Calculated properties

Within HISS, Ir on Hf's site in monoclinic HfO2 (space group P21/c) (net spin 0 μB at charge -1 and 1 μB at charge -2) (remark: one charge is never the lowest (negative U)) is found to have a mass-weighted structural difference ΔQ = (Σ m_i ΔR_i²)^½ between charge states -1 and -2 of 14.48 amu^½ Å and a maximum displacement of any atom between the q = -1 and q = -2 geometries of 0.97 Å.